DFT results

1. Mo substituting for Ti at the (131) twin boundary in C54 TiSi2, 2.74 solute atoms per nm², with a the shortest axis and c the longest: r2SCAN meta-GGA (remark: the solute's site lies off the boundary plane) closest Mo-Si approach 2.54 Å, closest Mo-Ti approach 3.17 Å, Bader charge on the molybdenum solute 0.23 e, expansion normal to the boundary relative to the clean boundary -0.04 Å